- sapphire (Al₂O₃), defect pair of Zn replacing Al and Zn replacing Al, charge +1, spin 3/2, about C1 symmetry, nucleus: O with 3 Al at 1.85 to 1.97 Å and 1 Zn at 2.07 Å, 2.69 Å from the atom with the most spin: DD-PBE0 on HSE06 geometries (remark: the ground state is unsure) isotropic ¹⁷O hyperfine coupling a -10.1 MHz, axial ¹⁷O hyperfine coupling b (A∥ = a + 2b) -11.9 MHz, quadrupole coupling eQVzz/h of ¹⁷O -4.16 MHz, net spin on the atom (in its Voronoi cell) 0.212 electrons
- Se-doped GaP (F-43m, 7.7×10²⁰ cm⁻³, 3.12% of P sites substituted), periodic dopants in the neutral charge state, lattice vectors of the r2SCAN-relaxed undoped host, spin-orbit effects omitted: LAK on r²SCAN geometries (remark: the same calculation in HSE06 missed its lab check; the sampled k-points may miss some valleys) Fermi level above the valence band edge 2.462 eV, optical effective mass of the electrons 0.443 m_e, unscreened plasma energy 1.55 eV